| Compound | Space group | Functional | Result |
|---|---|---|---|
| Na2TaNbO6 | R3, rhombohedral | MACE-MPA-0 (machine-learned potential) | shear modulus (Hill average) 57.57 GPa; Young's modulus (Hill average) 147.2 GPa; elastic constant C11 208.3 GPa; elastic constant C12 68.73 GPa; elastic constant C13 64.07 GPa; elastic constant C33 186.6 GPa |
| Mn2Fe2Ni7Pt5 | I-42m, tetragonal | PET-OMat-S (machine-learned potential) | shear modulus (Hill average) 86.79 GPa; Young's modulus (Hill average) 222.4 GPa; highest zone-centre vibration of the computed cell 254.2 cm⁻¹; energy of mixing from MnFeNi6 and MnFePt6 in the P4/mmm structure -38.31 meV/atom |
| Fe2PtNi9 | Cmmm | MACE-MPA-0 (machine-learned potential) | shear modulus (Hill average) 92.63 GPa; Young's modulus (Hill average) 242.3 GPa; Poisson's ratio (Hill average) 0.308 |
| InAlP2 | Cm, monoclinic | GFN1-xTB (tight binding) | shear modulus (Hill average) 30.42 GPa; Young's modulus (Hill average) 79.62 GPa; Poisson's ratio (Hill average) 0.309; Vickers hardness (empirical estimate) 4.593 GPa; longitudinal speed of sound in a polycrystal 5.551 km/s; transverse speed of sound in a polycrystal 2.920 km/s |
| Pt2Ge | I4/mmm, tetragonal | PET-OMAD-S (machine-learned potential) | shear modulus (Hill average) 53.42 GPa; Young's modulus (Hill average) 146.4 GPa; elastic constant C11 254.7 GPa; elastic constant C12 204.3 GPa; elastic constant C13 149.9 GPa; elastic constant C33 211.8 GPa |
| Ge3Si3N8 | Cc | DFT-PBE | shear modulus (Hill average) 107.0 GPa; Young's modulus (Hill average) 269.7 GPa |
| AlAg3 | Pm-3m | EAM (force field) | shear modulus (Hill average) 30.54 GPa; Young's modulus (Hill average) 82.83 GPa; energy of mixing from Al and Ag in the Fm-3m structure -25.02 meV/atom; Poisson's ratio (Hill average) 0.356; longitudinal speed of sound in a polycrystal 3.979 km/s; transverse speed of sound in a polycrystal 1.881 km/s |
| MoWPt3Au3 | I4mm | MACE-MPA-0 (machine-learned potential) | shear modulus (Hill average) 45.43 GPa; Young's modulus (Hill average) 126.5 GPa; highest zone-centre vibration of the computed cell 161.1 cm⁻¹; energy of mixing from Mo2Pt3Au3 and W2Pt3Au3 in the P4mm structure -3.468 meV/atom |
| SnSi2Ge3 | Imm2, orthorhombic | SevenNet-l3i5 (machine-learned potential) | shear modulus (Hill average) 29.38 GPa; Young's modulus (Hill average) 77.11 GPa; Poisson's ratio (Hill average) 0.312; Vickers hardness (empirical estimate) 4.437 GPa; longitudinal speed of sound in a polycrystal 4.875 km/s; transverse speed of sound in a polycrystal 2.548 km/s |
| Cd4Se3S | P-43m | PET-MAD-S 1.6 (machine-learned potential) | shear modulus (Hill average) 15.22 GPa; Young's modulus (Hill average) 41.53 GPa; energy of mixing from CdSe and CdS in the F-43m structure 3.531 meV/atom; Poisson's ratio (Hill average) 0.364; longitudinal speed of sound in a polycrystal 3.656 km/s; transverse speed of sound in a polycrystal 1.688 km/s |
| La3Au4Sn4 | Immm | PET-MAD-S 1.6 (machine-learned potential) | shear modulus (Hill average) 29.43 GPa; Young's modulus (Hill average) 77.65 GPa; highest zone-centre vibration of the computed cell 178.8 cm⁻¹ |
| LaY2AlO6 | R3 | DFT-PBEsol | shear modulus (Hill average) 54.55 GPa; Young's modulus (Hill average) 145.8 GPa; elastic constant C11 263.3 GPa; elastic constant C12 144.2 GPa |
| B4P3N | P6_3mc, hexagonal | SevenNet-l3i5 (machine-learned potential) | shear modulus (Hill average) 123.6 GPa; Young's modulus (Hill average) 299.9 GPa; elastic constant C11 324.8 GPa; elastic constant C12 104.8 GPa; elastic constant C13 60.60 GPa; elastic constant C33 479.7 GPa |
| NaLi3Ta2Nb2O12 | Cm, monoclinic | SevenNet-0+D3(BJ) (machine-learned potential) | shear modulus (Hill average) 15.68 GPa; Young's modulus (Hill average) 43.66 GPa; highest zone-centre vibration of the computed cell 890.3 cm⁻¹; energy of mixing from Li2TaNbO6 and Na2TaNbO6 in the Amm2 structure 2.353 meV/atom; Poisson's ratio (Hill average) 0.392; longitudinal speed of sound in a polycrystal 4.479 km/s |
| InCu3O2 | P2, monoclinic | MACE-MPA-0 (machine-learned potential) | shear modulus (Hill average) 7.74 GPa; Young's modulus (Hill average) 22.17 GPa |
| Ga3Al2AsSb4 | Imm2, orthorhombic | PBEsol+D3 | shear modulus (Hill average) 32.13 GPa; Young's modulus (Hill average) 81.35 GPa; Poisson's ratio (Hill average) 0.266; Vickers hardness (empirical estimate) 4.852 GPa |
| Na2K2HCl3 | I4/mmm, tetragonal | MACE-MPA-0 (machine-learned potential) | shear modulus (Hill average) 10.27 GPa; Young's modulus (Hill average) 25.75 GPa; highest zone-centre vibration of the computed cell 808.8 cm⁻¹; Poisson's ratio (Hill average) 0.254; longitudinal speed of sound in a polycrystal 4.127 km/s; transverse speed of sound in a polycrystal 2.370 km/s |
| Fe3Co2Al | P4/mmm, tetragonal | MACE-MPA-0 (machine-learned potential) | shear modulus (Hill average) 76.70 GPa; Young's modulus (Hill average) 199.2 GPa; elastic constant C11 218.1 GPa; elastic constant C12 139.0 GPa; elastic constant C13 144.9 GPa; elastic constant C33 193.8 GPa |
| Mg2Zn2SnGe3O12 | R3, rhombohedral | MACE-MPA-0 (machine-learned potential) | shear modulus (Hill average) 67.69 GPa; Young's modulus (Hill average) 177.3 GPa; elastic constant C11 302.4 GPa; elastic constant C12 131.6 GPa; elastic constant C13 77.91 GPa; elastic constant C33 238.5 GPa |
| CdInGaO4 | Imma, orthorhombic | MACE-MPA-0+D3(BJ) (machine-learned potential) | shear modulus (Hill average) 45.47 GPa; Young's modulus (Hill average) 123.0 GPa; energy of mixing from CdIn2O4 and CdGa2O4 in the Fd-3m structure 17.83 meV/atom |
| Ni2GeSi | P21/m | MACE-MPA-0 (machine-learned potential) | shear modulus (Hill average) 65.97 GPa; Young's modulus (Hill average) 172.6 GPa |
| ScGaIn2O6 | R3 | MACE-MPA-0 (machine-learned potential) | shear modulus (Hill average) 70.48 GPa; Young's modulus (Hill average) 184.9 GPa; highest zone-centre vibration of the computed cell 612.4 cm⁻¹; energy of mixing from ScInO3 and GaInO3 in the R3c structure 8.343 meV/atom |
| titanium tetrachloride | P2/c, monoclinic | optB88-vdW | shear modulus (Hill average) 9.29 GPa; Young's modulus (Hill average) 23.61 GPa |
| Ti2AgCu | P4mm, tetragonal | PET-OMAD-S (machine-learned potential) | shear modulus (Hill average) 56.58 GPa; Young's modulus (Hill average) 147.9 GPa; elastic constant C11 167.6 GPa; elastic constant C12 123.4 GPa; elastic constant C13 99.20 GPa; elastic constant C33 172.6 GPa |